rev-vdW-DF2//r2SCAN+rVV10 run on amorphous Si3N4 surface with 4.3 F atoms and 4.3 NH groups per nm², reaction N-H* + Ru(PhEt)(Et-chd) → N-Ru(PhEt)(Et-chd·H)* (Ru(PhEt)(Et-chd) = (1-ethyl-1,4-cyclohexadiene)(ethylbenzene)ruthenium), surface cell area 1.16 nm² (remark: r2SCAN+rVV10 missed its lab check on barriers; a lower path may exist; crowded by its periodic images; its edge-sharing tetrahedra may be unusually reactive; one patch of a glass that a learned potential made; the saddle may be that of another motion; the slab has a lower form) finished: activation energy Ea referenced to the adsorbed state = 1.64 eV
r2SCAN+rVV10 run on bare TiN(100) slab, reaction Mo(CO)6 → Mo(CO)5* + CO* at a full inhibitor layer of butylamine (bound by BuNH2 → C4H10N* + ½ H2; 5.6 per nm²), surface cell area 1.78 nm² (remark: not checked against measurements; from a constrained structure, not a true saddle; its electronic state is in doubt) finished: activation energy Ea referenced to the adsorbed state = 3.88 eV
HSE06-D3(BJ)//r2SCAN+rVV10 run on H/Si(110) (1 H on each first-layer Si), reaction Si-H* + GeCl4 → Si-GeCl3* + HCl, surface cell area 1.25 nm² (remark: r2SCAN+rVV10 missed its lab check on barriers) finished: activation energy Ea referenced to the adsorbed state = 2.34 eV, ETS relative to the separated reactants = 1.91 eV
HSE06-D3(BJ)//r2SCAN+rVV10 run on wurtzite-type CoO(0001) surface with a bridging OH coverage of 5.7 nm⁻² (model of the native oxide of Co), reaction O-H* + HfCp(NMe2)3 → O-Hf(NMe2)3* + CpH (HfCp(NMe2)3 = (cyclopentadienyl)tris(dimethylamido)hafnium), surface cell area 1.40 nm² (remark: r2SCAN+rVV10 missed its lab check on barriers; a higher saddle may lie on the way; a lower path may exist; includes a rearrangement of the surface) finished: activation energy Ea referenced to the adsorbed state = 0.97 eV
rev-vdW-DF2//r2SCAN+rVV10 run on dimerized Ge(100)-(2×1) surface saturated with one H atom per dimer atom, reaction Ge-H* + MoOCl4 → Ge-MoOCl3* + HCl, surface cell area 1.28 nm² (remark: r2SCAN+rVV10 missed its lab check on barriers; an electron probably moves on adsorption; the path was followed in a higher electronic state) finished: activation energy Ea referenced to the adsorbed state = 0.96 eV
r2SCAN+rVV10 run on model SiOCH: methylated a-SiO2, 2.8 Si-CH3 nm⁻², 1.4 OH nm⁻², reaction [C2H3O2]* + Ru(acac)2(CO)2 → [C2H3O2]Ru(acac)2(CO)* + CO (Ru(acac)2(CO)2 = bis(acetylacetonato)dicarbonylruthenium) at a full inhibitor layer of acetic acid (bound by AcOH + OH* → C2H3O2* + H2O; 0.7 per nm²), surface cell area 1.45 nm² (remark: not checked against measurements; crowded by its periodic images; one patch of a glass that a learned potential made; the slab may have a lower form) finished: activation energy Ea referenced to the adsorbed state = 2.91 eV
HSE06-D3(BJ)//r2SCAN+rVV10 run on amorphous WO3 with 4.1 OH per nm² (a model of tungsten's native oxide), carrying the product of O-H* + Ru(cymene)(chd) → O-Ru(chd)(cymene·H)*, reaction Ru(chd)(cymene·H)* + H2 → Ru(cymene·H)(H2)* + chd, 1.46 nm² cell (remark: not checked against measurements; a higher saddle may lie on the way; a lower path may exist; an unconfirmed saddle; one patch of a glass that a learned potential made) finished: activation energy Ea referenced to the adsorbed state = 1.05 eV, ETS relative to the separated reactants = 0.97 eV
optB88-vdW//r2SCAN+rVV10 run on bare W(110), reaction C3H7O* → C3H7* + O* at a full inhibitor layer of isopropanol (bound by iPrOH → C3H7O* + ½ H2; 4.0 per nm²), 1.48 nm² cell (remark: r2SCAN+rVV10 missed its lab check on layers' densities and losses; a higher saddle may lie on the way; an unconfirmed saddle; its electronic state is in doubt) finished: Ea = 0.63 eV
optB88-vdW//r2SCAN+rVV10 run on a-HfO2 with an OH site density of 6.7 sites/nm², reaction C7H8N* + H* → toluidine at a full inhibitor layer of p-toluidine (bound by toluidine + OH* → C7H8N* + H2O; 4.2 per nm²), surface cell area 1.19 nm² (remark: r2SCAN+rVV10 missed its lab check on layers' densities and losses; one patch of a glass that a learned potential made) finished: Ea = 0.64 eV, reaction energy to the adsorbed products = 0.27 eV, reaction energy to the separated products = 1.59 eV, energy required to desorb the gaseous product = 1.32 eV
optB88-vdW//r2SCAN+rVV10 run on clean (110) surface of molybdenum, reaction Ru(acac)2(CO)2 → C12H13O6Ru* + H* (by C-H scission; Ru(acac)2(CO)2 = bis(acetylacetonato)dicarbonylruthenium), surface cell area 1.54 nm² (remark: r2SCAN+rVV10 missed its lab check on barriers; a lower path may exist; the adsorbed molecule has a nearly broken bond) finished: activation energy Ea referenced to the adsorbed state = 0.55 eV
optB88-vdW//r2SCAN+rVV10 run on amorphous Ta2O5 surface of 4.7 OH/nm² carrying the O-MoO2Br* product of the MoO2Br2 step O-H* + MoO2Br2 → O-MoO2Br* + HBr, reaction MoO2Br* + H2 → MoHOBr(OH)*, surface cell area 1.27 nm² (remark: not checked against measurements; one patch of a glass that a learned potential made; the precursor's own reaction is doubtful; the reference surface relaxed to a lower form; the slab has a lower form) finished: activation energy Ea referenced to the adsorbed state = 1.71 eV, ETS relative to the separated reactants = 1.57 eV, energy change of reaction from isolated reactants to adsorbed products = 0.65 eV
RPBE//r2SCAN+rVV10 run on disordered RuO2 layer on Ru(0001), with 3.8 OH per nm² (a model of ruthenium's native oxide), carrying the product of O-H* + MoOCl4 → O-MoOCl3* + HCl, reaction MoOCl3* + H2 → MoHOCl2* + HCl, 1.57 nm² cell (remark: not checked against measurements; its electronic state is in doubt; one patch of a glass that a learned potential made) finished: activation energy Ea referenced to the adsorbed state = 1.03 eV, ETS relative to the separated reactants = 1.13 eV, energy change of reaction from isolated reactants to adsorbed products = 0.93 eV, overall energy change of reaction from isolated reactants to isolated products = 0.80 eV, energy required to desorb the gaseous product = -0.12 eV